Computed values

| Formula | Symmetry | Case | Functional | Remark | Result |
|---|---|---|---|---|---|
| ordered Ga₀.₅Al₀.₅BN₂ | Cm | -2.4% biaxial strain parallel to (100) | DFT-r2SCAN | - | energy difference ΔE with respect to the unstrained lattice 19.77 meV atom⁻¹; average in-plane stress (tensile positive) -16.04 GPa |
| NaHf₂N₃ | P3̄m1 | +1% biaxial strain parallel to (0001), zero out-of-plane strain | PET-MAD-S 1.6 (machine-learned potential) | - | energy difference ΔE with respect to the unstrained lattice 3.788 meV atom⁻¹; average in-plane stress (tensile positive) 4.809 GPa |
| ordered Mg₀.₅Zn₀.₅O | R3̄m | +0.8% [0001] uniaxial strain | DFT-r2SCAN | - | energy difference ΔE with respect to the unstrained lattice 0.561 meV atom⁻¹; uniaxial stress σ (positive in tension) 2.431 GPa |
| SrAuSb | P6̄m2 | +1.6% [112̄0] uniaxial strain | MACE-MPA-0 (machine-learned potential) | - | energy difference ΔE with respect to the unstrained lattice 1.791 meV atom⁻¹; uniaxial stress σ (positive in tension) 1.240 GPa |
| beta′-molybdic anhydride | - | +1% biaxial strain parallel to (001) | CHGNet 0.3.0 (machine-learned potential) | doubtful | energy difference ΔE with respect to the unstrained lattice -0.131 meV atom⁻¹; average in-plane stress (tensile positive) -0.038 GPa |
| ordered PbSe₀.₂₅Te₀.₇₅ | P4/mmm | +3% biaxial strain parallel to (110), zero out-of-plane strain | GFN1-xTB (tight binding) | - | energy difference ΔE with respect to the unstrained lattice 43.90 meV atom⁻¹; average in-plane stress (tensile positive) 7.397 GPa |
| ScZrCoZn | P4mm | [001], [100] shear strain component = +4.5% | PET-OMat-S (machine-learned potential) | - | energy difference ΔE with respect to the unstrained lattice 4.308 meV atom⁻¹; shear stress 1.794 GPa |
| BaCu2GeS4 | P3121 | +1.6% biaxial strain in the (0001) plane | DFT-PBEsol | - | energy difference ΔE with respect to the unstrained lattice 3.711 meV atom⁻¹; average in-plane stress (tensile positive) 1.739 GPa |
| AlBN₂ | Pm | +2.4% biaxial strain parallel to (100) | rev-vdW-DF2 | - | energy difference ΔE with respect to the unstrained lattice 8.901 meV atom⁻¹; average in-plane stress (tensile positive) 6.006 GPa |
| zirconium(IV) selenide | R3̄m | +0.75% biaxial strain parallel to (0001) | BEEF-vdW | - | energy difference ΔE with respect to the unstrained lattice 1.059 meV atom⁻¹; average in-plane stress (tensile positive) 0.814 GPa |
| cinnabar-type cadmium(II) telluride | - | +2.4% biaxial strain parallel to (101̄0), zero out-of-plane strain | DFT-r2SCAN | - | energy difference ΔE with respect to the unstrained lattice 10.35 meV atom⁻¹; average in-plane stress (tensile positive) 2.288 GPa |
| Al₆N₅P | P31m | -2.4% biaxial strain parallel to (0001) | DFT-r2SCAN | - | energy difference ΔE with respect to the unstrained lattice 18.48 meV atom⁻¹; average in-plane stress (tensile positive) -10.82 GPa |
| ilmenite-type magnesium metagermanate | R3̄ | -1% [0001] uniaxial strain | mBEEF | doubtful: the differences between the cells may be largely numerical noise or rounding | energy difference ΔE with respect to the unstrained lattice 0.807 meV atom⁻¹; uniaxial stress σ (positive in tension) -1.649 GPa |
| 2H-copper aluminum dioxide | - | -3% [11̄00] uniaxial strain | DFT-PBEsol | - | energy difference ΔE with respect to the unstrained lattice 8.539 meV atom⁻¹; uniaxial stress σ (positive in tension) -8.700 GPa |
| BiSbV2O8 | P2 | +4.5% biaxial strain in the (100) plane | BEEF-vdW | - | energy difference ΔE with respect to the unstrained lattice 6.726 meV atom⁻¹; average in-plane stress (tensile positive) 1.559 GPa |
| wurtzite indium monophosphide | - | -4.5% biaxial strain parallel to (101̄0), zero out-of-plane strain | DFT-r2SCAN | - | energy difference ΔE with respect to the unstrained lattice 58.22 meV atom⁻¹; average in-plane stress (tensile positive) -8.811 GPa |
| SrRu2O6 | P-31m | +1.5% shear strain between [1-100] and [0001] | DFT-r2SCAN | - | energy difference ΔE with respect to the unstrained lattice 0.371 meV atom⁻¹; shear stress 0.583 GPa |
| Ca₂YS₃ | P3̄m1 | +1.5% [0001] uniaxial strain | PET-OMat-S (machine-learned potential) | - | energy difference ΔE with respect to the unstrained lattice 1.430 meV atom⁻¹; uniaxial stress σ (positive in tension) 1.354 GPa |
| hafnium triselenide | P2₁/m | +1.5% strain along [010], no Poisson relaxation | r²SCAN+D3(BJ) | - | energy difference ΔE with respect to the unstrained lattice 2.154 meV atom⁻¹; uniaxial stress σ (positive in tension) 1.974 GPa |
| layered lithium cobalt dioxide | R3̄m | +3.6% [11̄00] uniaxial strain | DFT-r2SCAN | - | energy difference ΔE with respect to the unstrained lattice 11.07 meV atom⁻¹; uniaxial stress σ (positive in tension) 12.32 GPa |
| InAl₂PAs₂ | I4̄m2 | -2% [110] uniaxial strain | PET-MAD-S 1.6 (machine-learned potential) | - | energy difference ΔE with respect to the unstrained lattice 1.986 meV atom⁻¹; uniaxial stress σ (positive in tension) -1.296 GPa |
| CaMg₂P₂ | P3̄m1 | -3.6% strain along [0001], no Poisson relaxation | PBEsol+D3(BJ) | - | energy difference ΔE with respect to the unstrained lattice 9.119 meV atom⁻¹; uniaxial stress σ (positive in tension) -4.037 GPa |
| V2Al3 | C2/m | -1% uniaxial strain along [001] | PET-OMAD-S (machine-learned potential) | - | energy difference ΔE with respect to the unstrained lattice 0.644 meV atom⁻¹; uniaxial stress σ (positive in tension) -1.514 GPa |
| ferroelectric orthorhombic hafnium(IV) oxide | - | +1% biaxial strain parallel to (100) | PET-OMAD-S (machine-learned potential) | - | energy difference ΔE with respect to the unstrained lattice 2.900 meV atom⁻¹; average in-plane stress (tensile positive) 4.323 GPa |
| ordered Mg₀.₅Cd₀.₅Se | P4̄m2 | -1.5% biaxial strain parallel to (100) | PET-OMat-S (machine-learned potential) | - | energy difference ΔE with respect to the unstrained lattice 2.880 meV atom⁻¹; average in-plane stress (tensile positive) -1.080 GPa |
| silver zinc phosphate | I4̄ | +1.6% biaxial strain parallel to (001), zero out-of-plane strain | SevenNet-0 (machine-learned potential) | - | energy difference ΔE with respect to the unstrained lattice 3.493 meV atom⁻¹; average in-plane stress (tensile positive) 2.280 GPa |
| Ag₂BiAsO₆ | C2 | +1.2% [100] uniaxial strain | DFT-HSE06 | - | energy difference ΔE with respect to the unstrained lattice 0.960 meV atom⁻¹; uniaxial stress σ (positive in tension) 1.873 GPa |
| Ga₂SSe₂ | Imm2 | +1% biaxial strain parallel to (001) | DFT-r2SCAN | - | energy difference ΔE with respect to the unstrained lattice 1.054 meV atom⁻¹; average in-plane stress (tensile positive) 0.755 GPa |
| CN | Pnnm | +1% biaxial strain in the (010) plane | DFT-PBEsol | - | energy difference ΔE with respect to the unstrained lattice 3.676 meV atom⁻¹; average in-plane stress (tensile positive) 9.941 GPa |
| ordered Si₀.₅Ge₀.₅ | P2₁ | -2% [100] uniaxial strain | DFT-PBEsol | - | energy difference ΔE with respect to the unstrained lattice 4.160 meV atom⁻¹; uniaxial stress σ (positive in tension) -3.536 GPa |
| CuPN₂ | I4̄2d | +1.5% [110] uniaxial strain | SG4 | - | energy difference ΔE with respect to the unstrained lattice 1.677 meV atom⁻¹; uniaxial stress σ (positive in tension) 3.924 GPa |
| Ba2GaAl | R3m | +4.5% biaxial strain in the (0001) plane | DFT-HSE06 | - | energy difference ΔE with respect to the unstrained lattice 32.56 meV atom⁻¹; average in-plane stress (tensile positive) 2.557 GPa |